DFT results

## LaYAl2O6 in I-42m, ε_biax = +3% in the (001) plane, all other strains zero
DFT-PBE results
remark: doubtful
hole mass (harmonic mean over directions): 2.381 m_e